Compound; Space group; Method; Remark; Highest zone-center phonon frequency [cm⁻¹]
Al3 As4 In1; P3m1; PBEsol+SOC; without LO-TO splitting; 368
Mo1 Rh1; P4/mmm; DFT (r2SCAN); without LO-TO splitting; 191
TiOsCoGa; F-43m; hybrid DFT (HSE06); without LO-TO splitting; 282
Co1 Fe1 Si1 W1; F-43m; hybrid DFT (HSE06); without LO-TO splitting; 296